DFT results

amorphous SiO$_2$ surface bearing 1.4 free OH groups per square nanometer, etch step (*O)3SiF + HF(g) + H2O(g) → (*O)2SiF2 + *OH + H2O(g) (HF breaking the Si-O back bond, with H2O as the proton's relay), at the Si that starts bonded to F at 1.58, O at 1.63, O at 1.63 and O at 1.65 Å, whose 1.65 Å bond breaks, 1.45 nm² cell
functional: HSE06-D3(BJ)//r2SCAN+rVV10
remark: not checked against measurements; one patch of a glass that a learned potential made; one site of one small amorphous model; the surface is metastable, as it has a lower form
total binding energy of the two coadsorbed reactants relative to the free molecules and surface (negative if bound): -1.05 eV
overall reaction energy at the best site identified (reactants and products both separated): -2.04 eV